Computed values

When Zn3BeS4 (No. 186) is calculated with r2SCAN, the modulus of rigidity is 41 GPa and the Young's modulus of elasticity is 106 GPa.
When MgSi2P2Cl2 (No. 160) is calculated with r²SCAN+rVV10, the calculated density is 2.37 g/cm^3, the ΔE vs. competing phases is 9 meV per atom and the cohesive energy of the solid is 4.07 eV per atom.
We ran r2SCAN on Hf2Al5Si (No. 115) and found that its V/N is 16.5 Å3/atom.
When SrLaO2 (No. 141) is calculated with r2SCAN, the calculated density is 6.31 g/cm^3, the ΔE vs. competing phases is 94 meV per atom, the cohesive energy of the solid is 5.80 eV per atom and the DOS at E_F is 0.32 per eV per atom.
We ran r2SCAN on ZnSc8Hf7N16 (No. 166) and found that its smallest eigenvalue of the plasma frequency tensor is 4.65 eV, its E_p,mid/E_p,max of the three principal plasma energies is 1, its solar absorptance of a flat surface is 37 %, its daylight transmittance at a film thickness of 10 nm is 93 %, its −ε_1/ε_2 at 633 nm is 2.67 and its power reflection coefficient at 633 nm is 73 %.
When Bi2Ge4Te5Se2 (No. 8) is calculated with r²SCAN+D4, the net magnetization is 0.00 μB/atom.
When Lu2Rh3Al9 (No. 63) is calculated with r2SCAN, the modulus of rigidity is 83 GPa and the Young's modulus of elasticity is 205 GPa.
We ran r²SCAN+rVV10 on Mg3Cd5Se16 (R-3) and found that its net magnetization is 0.00 μB/atom.
When Hf6Al2O (No. 225) is calculated with r2SCAN, the formation energy is -0.80 eV per atom.
We ran r²SCAN+rVV10 on the (100) surface of Y2RhIrTe2 (No. 122) and found that its γ_surf is 1.30 J m-2.
We ran r2SCAN on the (20-21) surface of Mn3Co3Ge2Si (No. 189) and found that its γ_surf is 1.63 J m-2.
When Pb4Bi2Te (R-3m) is calculated with HSE06 with spin-orbit coupling, the HSE06+SOC band gap is 0.00 eV.
We ran HSE06 on B6TeO12 (No. 148) and found that its net magnetization is 0.00 μB/atom.
When ZnAlAsS (No. 160) is calculated with r2SCAN, the modulus of rigidity is 40 GPa and the Young's modulus of elasticity is 102 GPa.
When BeCl2 (No. 122) is calculated with HSE06, the calculated E_g (direct) is 7.71 eV.
We ran r²SCAN+U on Ba2CuO3 (No. 12) and found that its compression modulus is 82 GPa.
When V2CrFe (No. 225) is calculated with PBEsol, the net magnetization is 0.00 μB/atom.
When KBi3 (No. 221) is calculated with r²SCAN+rVV10, the net magnetization is 0.00 μB/atom.
We ran r2SCAN on Ca2LaAgCu2O6 (No. 123) and found that its reflectance contrast between polarisations at 633 nm is 18 points, its mean interband contribution to Im ε between 800 and 2500 nm is 0.5, its average C_abs/V of a small sphere in water (λ = 700–1350 nm) is 30.6 μm² per μm³ and its average C_abs/V of a small sphere in water (λ = 400–700 nm) is 11.2 μm² per μm³.
When ordered In0.5Ga0.5F3 (No. 201) is calculated with r2SCAN, the ion-clamped dielectric constant (r²SCAN) is 2.16.
When Sr3PbS4 (Pm-3m) is calculated with r2SCAN, the ion-clamped dielectric constant (r²SCAN) is 6.43.
We ran r2SCAN on Sc4MgB4ON2 (R-3m) and found that its compression modulus is 186 GPa.
We ran HSE06 on TcGa2Sn (No. 113) and found that its calculated E_g is 0.48 eV.
When FeMoO4 (No. 2) (gap: own, wavelength: 633, thickness: 200) is calculated with r²SCAN+U with independent particles and r²SCAN+U's gap, at long wavelengths, the index of refraction n(λ → ∞) at the independent-particle level is 2.61 and the static birefringence Δn (IPA) is 0.294.